Computed values

## low-density non-crystalline InGaZnO4 (mass density 5.24 g/cm³), Ga atom (bonded to 5 O; 3.30 Å from the defect) at interstitial H (charge -1; as H on metal; nearest metals Ga at 1.6 Å, Zn at 1.8 Å, Ga at 3.0 Å, Zn at 3.2 Å and Ga at 3.3 Å)
r2SCAN meta-GGA results
remark: not checked against measurements; a learned potential made the glass; usually not the lowest form at this charge; without the cell's charged background, about 0.2 eV higher per unit of positive charge; with the core hole its sign may differ
initial-state Ga 1s core-level binding energy shift relative to the Ga average in the defect-free film: -0.60 eV
ΔE_B(Ga 1s, initial state) with respect to the same site in the defect-free cell: -0.03 eV